First-principles data

Calculations on the reaction O-[C4H12NSi]* + Ti(NMe2)4 → O-Ti(NMe2)3* + [C4H12NSi]NMe2 (Ti(NMe2)4 = tetrakis(dimethylamido)titanium) at a full inhibitor layer of bis(dimethylamino)dimethylsilane (bound by SiMe2(NMe2)2 + H* → SiC4H12N* + C2H7N; 2.1 per nm²), less one molecule per cell, on amorphous SiO2 with 4.1×10¹⁴ OH/cm² (cell footprint 1.45 nm²) with HSE06-D3(BJ)//r²SCAN+rVV10 (remark: not checked against measurements; one patch of a glass that a learned potential made; the reference layer relaxed to a lower form; the slab has a lower form) yield a reaction energy with the products still adsorbed, referenced to the separated reactants of 0.06 eV and an overall energy change of reaction from isolated reactants to isolated products of -0.25 eV. With r²SCAN+rVV10//rev-vdW-DF2, we obtain for breakdown of Ir(C2H4)(CO)3 already adsorbed on iridium (111) into Ir(CO)3* and C2H4* (remark: this method puts whole depositions too far uphill; a ligand is bound by another atom than usual) an energy change of the surface reaction, each species adsorbed on its own of 0.13 eV. With r²SCAN+rVV10, we obtain for the etch step HCl(g) → Cl (on 1 Ti) + H (on 1 O) (HCl splitting its H-Cl bond, starting over Ti and O) on bare rutile TiO2(110) (1.15 nm² cell) (remark: not checked against measurements; sensitive to the slab's thickness) a ΔE_rxn (separated reactants → product) of -1.54 eV. With ωB97M-V//r²SCAN+rVV10, we obtain for the reaction O-H* + Hf(NMe2)4 → O-Hf(NMe2)3* + HNMe2 (Hf(NMe2)4 = tetrakis(dimethylamido)hafnium) at a full inhibitor layer of butylamine (bound by BuNH2 + OH* → C4H10N* + H2O; 4.2 per nm²) on amorphous HfO2 with 6.7 OH per nm² (1.19 nm² cell) (remark: not checked against measurements; a surface atom is drawn up, over an unknown barrier; one patch of a glass that a learned potential made) a reaction energy with the products still adsorbed, referenced to the separated reactants of 0.80 eV and an overall energy change of reaction from isolated reactants to isolated products of 0.95 eV. Calculations on bromine transfer from adsorbed MoO2Br to the Si-terminated (10-11) surface of hexagonal MoSi2 to form adsorbed MoO2 with optB88-vdW//rev-vdW-DF2 (remark: this method puts whole depositions too far uphill; the surface itself rearranges) yield an energy change of the surface reaction, each species adsorbed on its own of -0.13 eV. Calculations on the reaction O-H* + Hf(NMe2)4 → O-Hf(NMe2)3* + HNMe2 (with further changes of bonds; Hf(NMe2)4 = tetrakis(dimethylamido)hafnium) on H/O/TiN(111) with a full O layer on the next-layer N sites and an H:O ratio of 1:3, H sitting on O (cell footprint 0.93 nm²) with optB88-vdW//r²SCAN+rVV10 (remark: not checked against measurements; other bonds change too; the gaseous product is hardly bound there) yield a reaction energy with the products still adsorbed, referenced to the separated reactants of -3.14 eV. With PBE0-D3(BJ) on r²SCAN+rVV10 geometries, we obtain for the reaction Si-CH3 + H2 → Si-H + CH4 of one molecule with one Si-CH3 bond in hydrogenated amorphous silicon carbonitride (SiCN:H) with 39% H (modelled as Si36N22C28H54) (at one 1.86 Å bond picked for a low transition state, with the attacked Si bonded to 3 N and 1 C, and the leaving C to 3 H and 1 Si at angles of 109°, 112° and 113° to the bond) (remark: the same calculation in r2SCAN+rVV10 missed its lab check on reaction energies; the glass is a bond-switching model) an overall reaction energy from the separated molecule and glass to the reacted glass and gaseous by-product (negative if exothermic) of -0.11 eV. With optB88-vdW//rev-vdW-DF2, we obtain for the reaction SiCl2CH3* → SiClCH3* + Cl* on Ru(0001) (remark: not checked against measurements) an energy change of the surface reaction, each species adsorbed on its own of -0.72 eV. Calculations on breakdown of CHCCH already adsorbed on tungsten (110) into CHC* and CH* with r²SCAN+rVV10//rev-vdW-DF2 (remark: not checked against measurements) yield an energy change of the surface reaction, each species adsorbed on its own of -1.38 eV. With r²SCAN+rVV10//rev-vdW-DF2, we obtain for the reaction Ti(N(CH3)2)(Cp)* → Ti(N(CH3)2)* + (Cp)* on Si-terminated C54-TiSi2(111) (remark: this method puts whole depositions too far uphill; the surface itself rearranges) an energy change of the surface reaction, each species adsorbed on its own of 1.09 eV. With r²SCAN+rVV10, we obtain for the etch step HCl(g) → Cl (on 1 Mg) + H (on 1 O) (HCl splitting its H-Cl bond, starting over Mg and O) on bare MgO(100) slab (computational cell spanning 1.41 nm² in the surface plane) (remark: not checked against measurements) a ΔE (separated reactants → product) of -1.35 eV. Calculations on the surface reaction Al(CH3CH(CH2)CH3)2(Me-amd)(ads) → Al(CH3CH(CH2)CH3)2(ads) + Me-amd(ads) on RhAl(110) with Al/Rh termination (Me-amd: N,N'-dimethylacetamidinate) with r²SCAN+rVV10//rev-vdW-DF2 (remark: this method puts whole depositions too far uphill) yield an energy change of the surface reaction, each species adsorbed on its own of -0.12 eV. Calculations on MoO2(NH)Br2*-to-MoO2(HBr)NBr* conversion on Mo/N-terminated beta-Mo2N(001) with RPBE//rev-vdW-DF2 (remark: this method puts whole depositions too far uphill) yield an energy change of the surface reaction, each species adsorbed on its own of 1.31 eV. With rev-vdW-DF2, we obtain for the reaction SiH2F* → SiH2* + F* on Si-terminated TaSi2(10-12) (remark: not checked against measurements) an energy change of the surface reaction, each species adsorbed on its own of -0.08 eV. Calculations on the reaction PH3(g) → PH2* + H* (dissociative adsorption) at the two atoms of one dimer (bare Si and bare Si) on clean Si(001)-2×1 with one C atom just underneath the site (cell cross-section 2.36 nm² parallel to the surface) with RPBE//r²SCAN+rVV10 (remark: not checked against measurements) yield a reaction energy ΔE, separated reactants → product of -1.89 eV. With RPBE//rev-vdW-DF2, we obtain for the loss of one H atom from adsorbed NH3 to the Co/Si-terminated CoSi(100) surface, leaving NH2* and H* (remark: not checked against measurements) an energy change of the surface reaction, each species adsorbed on its own of 0.12 eV. With rev-vdW-DF2, we obtain for the reaction SiHOC(CH3)(CHC(CH3)(O))* → SiOC(CH3)(CHC(CH3)(O))* + H* on Ni/Si-terminated NiSi(010) (axes b < a < c) (remark: not checked against measurements) an energy change of the surface reaction, each species adsorbed on its own of -0.24 eV. With HSE06-D3(BJ)//r²SCAN+rVV10, we obtain for the ligand transfer F* + Hhfac → hfac* + HF, which hands hfac to a top Al atom (originally bonded to 5 F) on amorphous AlF3 (1.39 nm² cell) (remark: not checked against measurements; one site of one small amorphous model; the product has a lower form) a ΔEr from isolated reactants to desorbed products of 0.49 eV and an energy change on desorption of the gaseous product of 0.44 eV. With RPBE//r²SCAN+rVV10, we obtain for the reaction MeSH → CH3S* + H* (by C-H scission; MeSH = methanethiol) on bare Mo(110) (1.12 nm² cell) (remark: not checked against measurements) a reaction energy from the separated reactants to the adsorbed products, with the surface annealed of -1.01 eV. With optB88-vdW//rev-vdW-DF2, we obtain for the loss of one H atom from adsorbed CH3C(CH2)CH2 to the Al/Ni-terminated NiAl(110) surface, leaving CH3C(CH)CH2* and H* (remark: not checked against measurements) an energy change of the surface reaction, each species adsorbed on its own of 0.26 eV. With optB88-vdW//r²SCAN+rVV10, we obtain for the reaction N-H* + Hf(OtBu)4 → N-Hf(OtBu)3* + tBuOH (Hf(OtBu)4 = tetrakis(tert-butoxo)hafnium) at a full inhibitor layer of butanal (bound by butanal → C4H8O*; 0.9 per nm²) on amorphous Si3N4 surface with 4.3 NH2 nm⁻² and 4.3 NH nm⁻² (cell footprint 1.16 nm²) (remark: not checked against measurements; its edge-sharing tetrahedra may be unusually reactive; one patch of a glass that a learned potential made; the slab has a lower form) a reaction energy with the products still adsorbed, referenced to the separated reactants of -1.63 eV. With r²SCAN+rVV10//rev-vdW-DF2, we obtain for CH3C(CH2)CH2(ads) → CH3C(CH)CH2(ads) + H(ads) on Al-terminated RuAl(100) (remark: not checked against measurements) an energy change of the surface reaction, each species adsorbed on its own of 0.96 eV. With r²SCAN+rVV10//rev-vdW-DF2, we obtain for the reaction BBB* → B2* + B* on Si-terminated PtSi(011) (axes b < a < c) (remark: not checked against measurements) an energy change of the surface reaction, each species adsorbed on its own of 0.83 eV. Calculations on the reaction CH2CHC* → CHCHC* + H* on Rh(211) with optB88-vdW//rev-vdW-DF2 (remark: not checked against measurements) yield an energy change of the surface reaction, each species adsorbed on its own of -0.23 eV.